Computed values

HSE06-D3(BJ)//r2SCAN+rVV10 predicts that the reaction [C2H3O2]* + Mo(PhEt)2 → [C2H3O2]Mo(PhEt)* + PhEt (Mo(PhEt)2 = bis(ethylbenzene)molybdenum) at a full inhibitor layer of acetic acid (bound by AcOH + OH* → C2H3O2* + H2O; 5.4 per nm²) on amorphous Al2O3 with 7.2 OH per nm² (1.11 nm² cell) (remark: not checked against measurements; one patch of a glass that a learned potential made; the reference layer relaxed to a lower form; the slab has a lower form) has a reaction energy (from the separated reactants to the separated products) of 1.19 eV.

r2SCAN+rVV10//rev-vdW-DF2 predicts that the reaction CCHCHCHCCHCHC* → CCHCHCHC* + CHCHC* on Rh(111) precovered with 4.0 N per nm² (1.01 nm² cell) (remark: not checked against measurements; the layer rearranges into a higher form than its reference, and a lower one may exist; the slab's lower magnetic state isn't used) has a reaction energy (each species adsorbed separately) of 0.26 eV.

optB88-vdW//r2SCAN+rVV10 predicts that the reaction [CHO2]* + Mo(CO)6 → [CHO2]Mo(CO)5* + CO at a full inhibitor layer of HCOOH (bound by HCOOH + NH2* → CHO2* + NH3; 4.3 per nm²) on a-Si3N4 surface bearing 4.3 NH2 groups and 4.3 NH groups per nm² (1.16 nm² supercell) (remark: not checked against measurements; its edge-sharing tetrahedra may be unusually reactive; one patch of a glass that a learned potential made; the separated products may be too high; the slab has a lower form) has a reaction energy (from the separated reactants to the separated products) of 0.38 eV.

optB88-vdW//r2SCAN+rVV10 gives the reaction [C4H7O2]* + HfCp(NMe2)3 → NMe2* + [C4H7O2]Hf(C5H5)(NMe2)2 (HfCp(NMe2)3 = (cyclopentadienyl)tris(dimethylamido)hafnium) at a full inhibitor layer of butanoic acid (bound by nPrCOOH + OH* → C4H7O2* + H2O; 3.4 per nm²) on amorphous SiO2 surface with an OH density of 4.1 nm⁻² (1.45 nm² supercell) (remark: not checked against measurements; one patch of a glass that a learned potential made; the slab has a lower form) a reaction energy (from the separated reactants to the adsorbed products) of -1.59 eV and a reaction energy (from the separated reactants to the separated products) of -0.31 eV.

optB88-vdW//r2SCAN+rVV10 gives the reaction PH2(tBu) → PH(tBu)* + H* (PH2(tBu) = (tert-butyl)phosphine) on Si(100)-p(2×2) (bare surface, buckled dimers) (1.18 nm² supercell) (remark: not checked against measurements) a reaction energy (from the separated reactants to the adsorbed products, with the surface annealed) of -2.12 eV.

HSE06-D3(BJ)//r2SCAN+rVV10 gives the reaction [C2H6N]* + MoO2Cl2 → Cl* + [C2H6N]MoO2Cl at a full inhibitor layer of (dimethylamino)trimethylsilane (bound by SiMe3(NMe2) → SiC3H9* + C2H6N*; 0.8 per nm²) on bare amorphous HfO2 (1.19 nm² cell) (remark: not checked against measurements; one patch of a glass that a learned potential made) a reaction energy (from the separated reactants to the separated products) of -0.81 eV.

r2SCAN+rVV10//rev-vdW-DF2 predicts that the reaction Ir(Me-amd)(CO)2* → Ir(Me-amd)(CO)* + CO* on Ir(111) (Me-amd: N,N'-dimethylacetamidinate) (remark: this method puts whole depositions too far uphill) has a reaction energy (each species adsorbed separately) of -0.52 eV.

r2SCAN+rVV10 predicts that the reaction C5H7O2* + H2O → Hacac + OH* at a full inhibitor layer of acetylacetone (enol) (bound by Hacac → C5H7O2* + ½ H2; 2.5 per nm²) on Ru (0001), bare (1.57 nm² supercell) (remark: this method missed its lab check on layers' densities and losses) has a reaction energy (from the separated reactants to the adsorbed products) of -0.28 eV, a reaction energy (from the separated reactants to the separated products) of 1.20 eV and a desorption energy of the gaseous product of 1.48 eV.